Computed values

PBEsol run on orthorhombic BaUSi2O8 (#63), antimony atom occupying a silicon lattice site, 1 out of 4 finished: lattice constant a = 5.746 Å, unit-cell edge length b = 17.20 Å, c lattice constant = 7.500 Å, mean dopant-site bond length (CN = 4) = 1.967 Å, volume change per atom = 4.036 %
r2SCAN run on Ba5GaSi2 (Fmmm) finished: lattice constant a = 12.04 Å, unit-cell edge length b = 12.04 Å, c lattice constant = 17.17 Å
PBEsol run on trigonal ordered Ba0.25Ca0.75Al2 (#156) finished: lattice constant a = 5.734 Å, c lattice constant = 9.239 Å
r2SCAN run on YMn6Sn6 (P6/mmm), Fe substituting for Mn, 1 in 18 finished: lattice constant a = 5.662 Å, c lattice constant = 9.163 Å, mean dopant-site bond length (CN = 10) = 2.802 Å, volume change per atom = -0.892 %
r2SCAN run on tetragonal Ba2Mg4Sn3Sb (#115) finished: lattice constant a = 4.981 Å, c lattice constant = 11.88 Å
r2SCAN run on stannite CZGSe, lithium atom occupying a germanium lattice site, 1 out of 4 finished: lattice constant a = 5.524 Å, c lattice constant = 11.38 Å, mean dopant-site bond length (CN = 4) = 2.431 Å, volume change per atom = -0.297 %
r2SCAN run on tetragonal Hf5Te4 (#87), lanthanum atom occupying a hafnium lattice site (13-fold site), dopant: La, 10% finished: lattice constant a = 10.89 Å, c lattice constant = 3.903 Å, mean dopant-site bond length (CN = 13) = 3.414 Å, volume change per atom = 6.280 %
r2SCAN run on rhombohedral CoNi2Al4 (#166) finished: lattice constant a = 4.003 Å, c lattice constant = 19.40 Å, crystal density = 5.261 g cm⁻³, mean nearest-neighbour distance = 2.425 Å, smallest interatomic separation = 2.406 Å
r2SCAN run on Fe6Ga (R-3m) finished: lattice constant a = 4.075 Å, c lattice constant = 17.41 Å, crystal density = 8.055 g cm⁻³, mean nearest-neighbour distance = 2.442 Å, smallest interatomic separation = 2.409 Å
r2SCAN run on W7Mo (Im-3m) finished: lattice constant a = 6.333 Å
r2SCAN run on monoclinic CoPt3Ni2Al6 (#12), gallium atom occupying an aluminum lattice site (next to 2 Co, 2 Ni and 4 Pt), 1 out of 12 (remark: not the ground state) finished: lattice constant a = 7.282 Å, unit-cell edge length b = 12.65 Å, c lattice constant = 4.217 Å, mean dopant-site bond length (CN = 8) = 2.593 Å, volume change per atom = 0.185 %
HSE06 run on CaIrO3-type magnesium metagermanate, nickel atom occupying a magnesium lattice site, 1 out of 6 finished: lattice constant a = 2.802 Å, unit-cell edge length b = 9.379 Å, c lattice constant = 6.965 Å, mean dopant-site bond length (CN = 8) = 2.292 Å, volume change per atom = 0.940 %